First-principles data

* LuHCl, O substituting for H in a sheet, 1 in 8: HSE06 (remark: doubtful: it includes the strain energy of another functional's geometry) substitution energy -5.07 eV
* TiHf3N4 in C2/m, monoclinic, point defect B_N (site 1 of 5), 1 in 24: r²SCAN substitution energy 2.10 eV
* Si6C5Ge in C222, orthorhombic, point defect B_C (site 3 of 3), 1 in 20: r²SCAN substitution energy 0.85 eV
* SnY5S4 in I4/m, tetragonal, point defect Se_S, 1 in 12: HSE06 substitution energy 0.34 eV
* Mg2Sc2Ir4B in I4/mmm, C substituting for B, 1 in 4: SOGGA11 (remark: doubtful: it includes the strain energy of another functional's geometry) substitution energy 1.24 eV
* Bi2Ca4O in I4/mmm, tetragonal, point defect Cl_O, 1 in 5: PBEsol substitution energy 3.38 eV
* IrGe4 in P3121, trigonal, point defect Y_Ir, 1 in 6: PET-OMat-S (machine-learned potential) substitution energy 1.45 eV
* NdPt2 in Fd-3m, Gd substituting for Nd, 1 in 8: PET-OMat-S (machine-learned potential) substitution energy -0.19 eV
* Ru6ZrSc5 in C2/m, monoclinic, point defect Ta_Sc (site 3 of 3), 1 in 10: HSE06 substitution energy -0.90 eV
* ferroelectric LiNbO3 in R3c, Ga substituting for Nb, 1 in 8: r2SCAN-L (remark: doubtful: it includes the strain energy of another functional's geometry) substitution energy 7.77 eV
* Hg6CdSeTe6 in Imm2, orthorhombic, point defect Tl_Hg (site 1 of 3), 1 in 12: LDA (remark: doubtful: it includes the strain energy of another functional's geometry) substitution energy 0.56 eV
* InSrB2O6 in R-3, rhombohedral, point defect Sn_In, 1 in 4: PET-OMat-S (machine-learned potential) substitution energy -1.81 eV
* Ba2CuO3 in Immm, Br substituting for O (next to 2 Cu), 1 in 15: LDA (remark: doubtful: it includes the strain energy of another functional's geometry) substitution energy 2.89 eV
* Mn3Al10 in P63/mmc, Ga substituting for Al (13-fold site), 1 in 20: HSE06 (remark: doubtful) substitution energy 0.12 eV
* monoclinic CaC2-III, point defect Ge_C (4-fold site), 1 in 48: MACE-MPA-0 (machine-learned potential) substitution energy 2.50 eV
* Ni3Pd3Co4 in Cm, monoclinic, point defect Cu_Ni (next to 5 Co, 4 Ni and 3 Pd), 1 in 9: r2SCAN+rVV10 (remark: doubtful: it includes the strain energy of another functional's geometry) substitution energy 0.12 eV